Computed values

SrV2PdO8 (space group P-3) by DFT-r2SCAN → lowest optical-branch frequency at the BZ center (negative for an imaginary mode) 55.87 cm⁻¹, average high-frequency dielectric constant 5.383, static refractive index n(0) averaged over directions 2.320, optical anisotropy Δn (ne − no) -0.241